Computed values

Crystal  Symmetry  Theory  Hole mass (harmonic mean over directions) [m_e]
orthorhombic SnPbSeTe  Pmn2_1, orthorhombic  TASK  0.230